Computed values

According to r2SCAN, Zr3Ni2PdZn3 (space group P-62m) has a bulk modulus of 143 GPa.

According to r2SCAN, ZnAsF5 (space group C2/c) has a mean Bader charge (Zn) of 1.54 e, a mean Bader charge (As) of 2.09 e and a mean Bader charge (F) of -0.73 e.

According to r2SCAN, β-zirconium (space group Im-3m) has a colour CIELAB (L*) of 74, a colour CIELAB (a*) of 9, a colour CIELAB (b*) of 4 and a colour CIELAB (C*) of 10.

At the r2SCAN+rVV10 level, trigonal Cd<sub>2</sub>Cl<sub>9</sub>Cs<sub>3</sub>Cu (space group P-3m1) shows a formation energy of -1.71 eV per atom.

According to r2SCAN+rVV10, Cs2(SH)Cl (space group P4/nmm) has an electrons per atom (filled shells, Cs 5p) of 6.0, a band centre from the valence band top (filled shells, Cs 5p) of -7.30 eV, an electrons per atom (filled shells, H 1s) of 0.9, a band centre from the valence band top (filled shells, H 1s) of -7.43 eV, an electrons per atom (filled shells, S 3p) of 5.0 and a band centre from the valence band top (filled shells, S 3p) of -0.86 eV.

At the r2SCAN level, rhombohedral Al<sub>8</sub>Eu<sub>3</sub>Th (space group R3m) shows a nearest neighbours (Al–Al) of 2.82 Å, a nearest neighbours (Eu–Al) of 3.31 Å and a nearest neighbours (Th–Al) of 3.31 Å.

At the r2SCAN level, monoclinic Cl<sub>5</sub>Dy<sub>3</sub>O<sub>6</sub>Si<sub>2</sub> (space group C2/m) shows a field gradient Vzz (Si) of 3.80 ×10²¹ V/m² and a field gradient's asymmetry (Si) of 0.62.

At the r2SCAN level, La5Sc4Pt4 (space group I4/m) shows a volume of 25.8 Å³ per atom.